DFT results

- 3C-silicon carbide [F4̄3m], F atom occupying a C lattice site, charge state +2, 1 unpaired electron, free-carrier scattering neglected, defect concentration 1 × 10²⁰ cm⁻³: HSE06 (partly with r2SCAN force constants) + T-matrix and Boltzmann transport (remark: the same calculation in r2SCAN missed its lab check on dopants that give free carriers; the defect's scattering is probably a little low; leaves out scattering by the defect's spin or reorientation; may not be converged in the phonon mesh; from a small supercell, whose images affect the defect strongly; rough, as an atom is too loosely held to be harmonic) κ_lat at 300 K with boundary scattering (L = 20 nm) 30.3 W/m·K, κ_lat at 300 K with boundary scattering (L = 100 nm) 65.4 W/m·K, κ_lat at 300 K with boundary scattering (L = 1000 nm) 105 W/m·K
- ZnInGaO4 [R3m], vacancy on Ga's site, ordered model, charge -3, no free-carrier scattering, 1e20 defects/cm³: HSE06 (partly with r2SCAN force constants) + T-matrix and Boltzmann transport (remark: the same calculation in r2SCAN missed its lab check on dopants that give free carriers; the defect's scattering is probably a little low; the real, disordered material conducts heat much less well; a lower structure may have been missed; this charge state may not be the stable one) κL ∥ c at 300 K 13.2 W/m·K